Ti₂Sc₂N₃ in #2, point defect S_N (next to 3 Sc and 3 Ti), site fraction 1/15 / r²SCAN / D(E) averaged from about 0.4 eV below to about 0.4 eV above EF 0.391 states/eV per atom
In₂B₃N₅ in #8, point defect V_N× (site 4 of 5), 30-atom cell, chemical potentials of the pure elements / PET-OMat-S (machine-learned potential) / formation energy E_f 0.26 eV
PtCo5Al6 in Cmmm / r²SCAN / magnetic moment 0.19 Bohr magnetons per atom
Sb₄TeSe₅ in #8 / r2SCAN+D3(BJ) (remark: doubtful: the gap is so narrow that the bands may be inverted) / hole conductivity effective mass (directional harmonic mean) 0.532 m0
MnBa₂O₄(100) in #139, film 9.8 angstroms in thickness / r²SCAN (remark: not the ground state) / E_vac − EF 3.52 eV
Nb₂ZrN₃ in #187, point defect Nb_Zr×, 48-atom cell, chemical potentials of the pure elements / GGA-PBEsol / formation energy E_f 1.08 eV
LaAgSeTe in R-3m / HISS / theoretical band gap 2.54 eV
LaIrAl2 in R3m, (11-20) surface, 8.7 Å film / DFT-LDA / D(E) averaged from about 0.2 eV below to about 0.2 eV above EF 0.565 states/eV per atom
Rh₄YCaGe₄ in #123, point defect Zr_Y, site fraction 1/4 / SG4 / D(E) averaged from about 0.4 eV below to about 0.4 eV above EF 0.432 states/eV per atom
Ag₅Pt₆(100) in #12, film 7.4 angstroms in thickness / r²SCAN / avg. NN distance rNN 2.718 Å / film thickness (nucleus to nucleus) 6.353 Å / closest atom–atom distance 2.643 Å
Ni₂Pt₄Fe₃(100) in #12, film 7.8 angstroms in thickness / GGA-PBEsol / surface energy σ 2.39 J m⁻²
Sn₆Cu₅Co(112̄0) in #148, film 7.0 angstroms in thickness / HSE03 / D(E) averaged from about 0.2 eV below to about 0.2 eV above EF 0.477 states/eV per atom